DFT results

SiO2 glass of ordinary density modelled by the bond-switching method, reaction Si-O + HBr → Si-Br + H-O of one molecule with one Si-O bond, single 1.64 Å bond picked for low TS energy, attacked Si 4-fold coordinated by O, leaving O 2-fold coordinated by Si, bond angle at that O 113° by r²SCAN+rVV10 (remark: not checked against measurements; the glass is a bond-switching model) -> relative energy ΔE of the reactant complex (free gas + empty glass = 0) -0.26 eV
borophosphosilicate glass with three B and two P to 14 Si (modelled as Si28B6P4O75), reaction B-O + HBr → B-Br + H-O of one molecule with one B-O bond, at one 1.35 Å bond picked for a low product, with the attacked B bonded to 3 O, and the leaving O to 1 B and 1 Si at an angle of 134° to the bond by PBE0-D3(BJ) on r²SCAN+rVV10 geometries (remark: not checked against measurements; the glass is a bond-switching model) -> relative energy ΔE of the reactant complex (free gas + empty glass = 0) 0.15 eV